{"compound": "zinc-blende InP", "space_group": "F-43m", "system": "interstitial P, charge +2, spin 1/2, about C3v symmetry, nucleus: P with 1 P at 2.34 Å and 4 In at 2.63 to 2.75 Å, 2.34 Å from the atom with the most spin, mean of 3 alike", "method": "PBEsol on HSE06 geometries", "remark": "this charge is never the stable one", "net spin within the atom's Voronoi cell [electrons]": 0.077}